Simulation summary

1. hydroxylated α-cristobalite SiO₂(101) (single silanols, 4.9 OH/nm²), band of the Si-O stretch of O bonded to Si and Ta (mixed with the motion of the slab's own bonds; one mode per cell) at the reacting site before the step Ta-O-H* + HfCl4 → Ta-O-HfCl3* + HCl (earlier: TaCl5 binds at O-H and loses Cl as HCl, then H2O replaces the grafted group's Cl with OH, releasing HCl (four times)), supercell cross-section 1.6 nm²: r2SCAN+rVV10 mean length of the stretching bonds 1.607 Å, Cartesian force constant between the bond's two atoms (along the bond) 26.2 eV/Å², share of the named motion in the band 56 %